First-principles data

crystal & space group & case & theory & remark & result \\
\hline
otherwise H-covered Si(001)-2×1 & - & reaction Si2Cl6(g) → SiCl3* + SiCl3* (dissociative adsorption) at neighbouring atoms of two dimers in one row (bare Si and bare Si), 2.36 nm² cell & r²SCAN+rVV10 & not checked against measurements & energy of reaction, from isolated reactants to product -2.98 eV \\
bare molybdenum (110) substrate & - & band of the bend of CH bonded to two C and two Mo (mixed with the C-C stretch of CH bonded to two C and two Mo; C-C stretch of CH bonded to two C and Mo; the 5th highest in wavenumber of 7 such; one mode per cell) at the reacting site before the step C5H5* + H* → CpH (earlier: CpH dissociates at a bond to H), 1.1 nm² cell & PBEsol & not checked against measurements & absolute IR intensity A per cell (E-field perpendicular to the surface) 3.1 km/mol \\
aqueous species HfF$_3$–NHHf(OH)$_3$ & - & before any attack on the bond shown by the dash & B3LYP-D4/C-PCM & - & Hf–N distance to the leaving group 2.016 angstrom \\
EtOH adsorbed on hydroxylated monoclinic ZrO2(001), with 7.5 bridging OH per nm² & - & coverage 0.93 per nm², intact & RPBE-D3//r²SCAN+rVV10 & not checked against measurements & E$_{slab}$+ads − E$_{slab}$ − E$_{ads}$,free -0.90 eV \\
interstitial O near the HfO$_2$/Si(001) interface & - & 0.6 Å into the Si from interface 2, the lower (001) face of Si against HfO2, bonded to 2 Si at charge 0, bonded to 1 Hf + 1 Si at charge -2 & TASK & one site in one model; one charge is only metastable; includes a wider rearrangement of the stack; its rebonding leaves an atom further out short of a bond; the defect moves or rebonds away from this site; its depth differs with its charge; the same calculation in HSE06 missed its lab check & 0/-1 trap level above the silicon valence band edge 1.77 eV \\
an extra H atom in amorphous Ru37Ta37N26 & - & in one cell, at the most stable site, with nearby atoms Ta 1.88, Ta 2.00, N 2.40 Å away, without zero-point energy & RPBE on rescaled r²SCAN geometries & not checked against measurements; a learned potential made the glass & absorption energy per atom at the most stable site relative to H$_2$ gas -0.25 eV \\
adsorbate-free Pt(111) surface & - & ordered monolayer of the carboxylic acid C12H25NO2 (R-COOH → RCOO* + ½ H2, R = 11-aminoundecyl), 5 molecules per nm², 1 per cell & rev-vdW-DF2 & this kind of calculation missed its lab check; such changes were mostly too negative & work function shift ΔΦ on coating -2.31 eV \\
Nb3Al & Pm-3n & free-standing 0.77 nm diameter [111] nanowire, 24 atoms per repeat, as Al6Nb18, 300 K, current along the wire & PBEsol on rescaled r²SCAN geometries & not checked against measurements; functionals differ widely on its moments; very sensitive to the Fermi level & ballistic conductance 5.40 G₀; ballistic conductance per unit area 0.906 ×10¹⁵ S/m²; specific ballistic conductance (G/A) divided by its bulk value 0.902; electrical conductivity normalized to the bulk value for the same constant relaxation time 0.858 \\